First-principles data

1. GaN (wurtzite), Zn content 8.33% and Hf content 8.33% of cation sites, (0001) film, biaxial strain ε = +2%, one Ga$_{40}$Zn$_{4}$Hf$_{4}$N$_{48}$ quasirandom cell, no domain walls: r2SCAN+rVV10 (remark: this method missed its lab check) effective d$_{33}$ of a film clamped by its substrate, along the film normal 5.07 pm/V